First-principles data

PBE0-D3(BJ)/SMD//B3LYP-D4 gives the aqueous-phase hydrolysis of the Si-O linkage by water in the SiF₃-OSi(OH)₂F cluster representing SiO₂ (associative pathway in pure water, 3 extra explicit H2O) (remark: this method missed its lab check; the change with temperature is unreliable) a log10 k (Eyring, per bond, k in s⁻¹, 80 °C, pure water) of 8.1 and a log10 k (Eyring, per bond, k in s⁻¹, 160 °C, pure water) of 7.3.
optB88-vdW//rev-vdW-DF2 gives BH₂F* on W(110) (remark: the same calculation in rev-vdW-DF2 missed its lab check on binding energies) a harmonic free energy of adsorption at 10 Pa and 200 °C of -0.84 eV, a harmonic free energy of adsorption at 10 Pa and 300 °C of -0.58 eV and a harmonic free energy of adsorption at 10 Pa and 400 °C of -0.33 eV.
B2GP-PLYP-D3(BJ)//ωB97X-D3(BJ) gives the gas-phase dissociative electron attachment e⁻ + NiO(OH) → NiO⁻ + OH (remark: not checked against measurements; a ground state's spin is unsure) a thermochemical threshold at 0 K of 1.81 eV.
rev-vdW-DF2 predicts that the loss of one F atom from adsorbed PF₂ to the Mo(110) surface, leaving PF* and F* (remark: not checked against measurements) has a ΔrE for separately adsorbed species of -1.27 eV.
HSE gives Si on Al's site in wurtzite AlN [P63mc] (net spin 1 μB at charge 0 and 0 μB at charge -1) (remark: one charge is never the lowest (negative U); such barriers missed their lab check, and real ones can be far lower) an Eb,n (classical, CC diagram, q = 0 before capture) of 0.34 eV.
transition-state theory on optB88-vdW//r2SCAN+rVV10 gives the reaction O-H* + HfCl4 → O-HfCl3* + HCl at a full inhibitor layer of 1,2,4-triazole (bound by triazole + OH* → C2H2N3* + H2O; 3.4 per nm²) on amorphous SiO2 with 4.1 OH per nm² (1.45 nm² cell, gas at 10 Pa) (remark: not checked against measurements; one patch of a glass that a learned potential made; the slab has a lower form; with estimated vibrations) a log k (base 10, k in s⁻¹) for the surface reaction from the adsorbed state at 250 °C of -9.8.
r2SCAN+rVV10 predicts that one Al atom on free-standing monolayer 1T-PtSe2 with one Pt vacancy (where it lands from above) (remark: this method missed its lab check) has an atom height above the monolayer mid-plane of 2.81 Å.
B2GP-PLYP-D3(BJ)//ωB97X-D3(BJ) predicts that the reaction POF₃(g) + e⁻ → POF₂⁺(g) + F⁻(g) + e⁻ (remark: not checked against measurements) has a thermochemical threshold at 0 K of 12.65 eV.
RPBE//r2SCAN+rVV10 gives the reaction Mn* + Cl* + CH4(g) → Mn(CH3)* + HCl(g) at a top Mn atom (originally bonded to 5 Cl) on MnCl2(10-14) (1.58 nm² cell) (remark: not checked against measurements) an energy of reaction for ligand uptake of 2.57 eV.
optB88-vdW//r2SCAN+rVV10 predicts that the reaction [C4H8O]* + Mo(PhEt)2 → [C4H8O]Mo(PhEt)* + PhEt (Mo(PhEt)2 = bis(ethylbenzene)molybdenum) at a full inhibitor layer of butanal (bound by butanal → C4H8O*; 0.9 per nm²) on amorphous Si3N4 with 4.3 NH2 and 4.3 NH per nm² (1.16 nm² cell) (remark: not checked against measurements; from a constrained structure, not a true saddle; its edge-sharing tetrahedra may be unusually reactive; one patch of a glass that a learned potential made; the slab has a lower form) has an apparent activation energy relative to the separated reactants of 0.68 eV.
RPBE//rev-vdW-DF2 gives the elementary step CH₂NH₂* + * → CH₂* + NH₂* on Ir(111) a barrier height from the adsorbed reactant to the transition state of 1.86 eV.
scalar-relativistic MP2 predicts that a single gas-phase pair of neutral Ne and Sr atoms (most stable electronic state found, E = 0 for the dissociated atoms) (remark: not checked against measurements) has an interaction potential at an internuclear distance of 1.1 Å of 47.39 eV, an interaction potential at an internuclear distance of 1.2 Å of 32.87 eV, an interaction potential at an internuclear distance of 1.3 Å of 22.74 eV, an interaction potential at an internuclear distance of 1.4 Å of 15.60 eV, an interaction potential at an internuclear distance of 1.5 Å of 10.62 eV and an interaction potential at an internuclear distance of 1.6 Å of 7.184 eV.
ωB97X-D3(BJ) gives gaseous InMeBr2 (name: dibromo(methyl)indium) a net atomic charge of indium in the Hirshfeld scheme of 0.58 e, a Hirshfeld fragment charge of the CH3 ligand of -0.10 e and a net charge on each Br atom from Hirshfeld population analysis of -0.24 e.
r²SCAN gives Ge-substituted Al₀.₇₅Sc₀.₂₅N in the rocksalt structure (cation-site occupancy: 18.8% Ge, 6.25% compensating vacancies) (fully relaxed, single Al₂₄Sc₁₂Ge₉N₄₈ SQS) (remark: the same calculation in r2SCAN+rVV10 missed its lab check) an energy difference from the wurtzite phase, E − E_wurtzite of 240.0 meV per formula unit.
HSE gives W_In-H complex near the a-Al₂O₃/a-In₃GaZn₂O₈ interface (0.3 angstroms inside the In₃GaZn₂O₈ (amorphous) from interface 1) (remark: one site in one model) a net spin polarization N↑ − N↓ in charge state +3 of 1 Bohr magnetons and a largest Hirshfeld atomic magnetic moment, on W, in charge state +3 of 0.78 Bohr magnetons.
rev-vdW-DF2 predicts that subsurface interstitial O under the Rh(111) surface (1.8 O atoms/nm², most stable site 2.15 to 4.3 Å deep) has a greatest distance moved by a host atom of 0.30 Å and an elastic energy of the host crystal of 1.78 eV.
r²SCAN predicts that a Ga atom (neighbours O at 1.80, 1.80 and 1.92 Å; nearest metal Ga at 2.80 Å; 1.65 Å from the defect) with the most spin in its sphere at an O vacancy holding one H (charge 0; as H on metal; the missing O was bonded to 2 Ga and 1 Zn; nearest metals Ga at 1.6 Å, Ga at 1.8 Å, Zn at 2.1 Å, Ga at 3.2 Å and Ga at 3.3 Å) in amorphous gallium zinc oxide with an atomic Ga:Zn ratio of 2:1 (remark: a learned potential made the glass; this form is never the stable one in HSE06) has a s-orbital spin population in the atom's PAW sphere of 0.055 electrons, a p-orbital spin population in the atom's PAW sphere of 0.093 electrons and a d spin density integrated over the atom's PAW sphere of 0.015 electrons.
CCSD(T)//ωB97X-D3(BJ) predicts that gaseous BH2(OH2) (name: aquadihydridoboron) (remark: not checked against measurements; the neutral has a lower form) has a vertical ionization energy of 6.65 eV, an IE_ad of 5.60 eV and an EA_ad (anion is a loosely bound fragment complex) of 3.53 eV.
GGA-PBEsol predicts that Sn-substituted rutile TiO₂ (1 Sn_Ti per 8-f.u. cell) ((101) layer strained to match IrO₂ in plane, space group P-1, indexed on the ideal rutile cell, single domain, fixed lattice vectors, 0 K) (remark: the same calculation in r2SCAN+rVV10 missed its lab check; for one orientation of the dopants; undoped rutile TiO2 comes out much too soft) has a smallest principal static dielectric constant εs,min of 153, a second-largest eigenvalue of the total (electronic + ionic) dielectric tensor of 232 and a largest principal zero-frequency dielectric constant of 348.
r²SCAN predicts that a Ga atom (bonded to 4 O; to 5 O without the defect; 2.24 Å from the defect) at an O vacancy (charge +2; the missing O was bonded to 2 Ga and 3 Zn; nearest metals Zn at 2.1 Å, Ga at 2.2 Å, Zn at 2.4 Å, Zn at 2.4 Å and Ga at 2.8 Å) in low-density non-crystalline InGaZnO₄ (mass density 5.53 g/cm³) (remark: not checked against measurements; a learned potential made the glass; includes a lasting rearrangement of the glass; without the cell's charged background, about 0.2 eV higher per unit of positive charge; with the core hole its sign may differ) has an initial-state Ga 1s core-level shift (CLS) from the mean Ga binding energy in the defect-free film of 0.31 eV and an initial-state Ga 1s core-level shift (CLS) from the same atom's binding energy in the pristine structure of 0.29 eV.
r2SCAN-D4/SMD//B3LYP-D4 gives the aqueous cleavage of the Si-H bond of Si(AsH2)(SiH3)(OH)-H (a cluster model of silicon with arsenic) by water (associative mechanism in pure water, 3 extra explicit H2O, alternative to the lowest-energy path found) (remark: this method missed its lab check) an activation free energy at 25 °C (largest rise from the reactants or any earlier minimum) of 92.8 kJ mol⁻¹.
r2SCAN+rVV10 gives a short-circuited Ru(0001)/Hf₀.₅Zr₀.₅O₂(111)/Ru(0001) capacitor with a polar Pca2_1 film (6 cation planes thick, ordered alloy, hcp Ru strained to fit the film, abrupt single-domain model, polarization counted from cubic fluorite, polarized from bottom to top, with one added H atom just above cation plane 4 from the bottom (by its place in the cubic fluorite), one per 45 Å², neutral cell, planes counted from the interface that the polarization points away from) (remark: not checked against measurements) a band shift due to the defect at cation plane 1, relative to EF of -0.07 eV, a band shift due to the defect at cation plane 2, relative to EF of -0.19 eV, a band shift due to the defect at cation plane 3, relative to EF of -0.32 eV, a band shift due to the defect at cation plane 4, relative to EF of -0.45 eV, a band shift due to the defect at cation plane 5, relative to EF of -0.42 eV and a band shift due to the defect at cation plane 6, relative to EF of -0.08 eV.
r2SCAN ΔSCF on r2SCAN+rVV10 geometries predicts that a surface Al atom (bonded to 5 O, and to O of the adsorbate; 1.9 Å below the adsorbate-free surface's top heavy atom) beside intact adsorbed benzaldehyde on a-Al₂O₃ functionalized with OH at 7.2 groups/nm² (0.90 nm⁻² coverage) (remark: its lab check passed, but had no case like this; one small patch, and a learned potential made the glass; the surface is metastable, as it has a lower form) has an Al 2p3/2 chemical shift referenced to the substrate's own Al 2p3/2 line of 0.80 eV, an Al 2p3/2 core-level shift excluding final-state screening, relative to the same line of the substrate of 0.69 eV and an Al 2p3/2 XPS shift due to final-state effects, measured from the substrate's own peak of 0.11 eV.
r2SCAN+rVV10//rev-vdW-DF2 gives the reaction 27/4 RhSi(s) + [RhCl3]2(g) → 7/4 Rh5Si3(s) + 3/2 SiCl4(g) (remark: this method missed its lab check, putting depositions too far uphill) a ΔE_elec of reaction of -7.41 eV, a ΔG at 200 °C with each gas at 1 bar of -7.65 eV, a ΔG at 300 °C with each gas at 1 bar of -7.70 eV and a ΔG at 400 °C with each gas at 1 bar of -7.74 eV.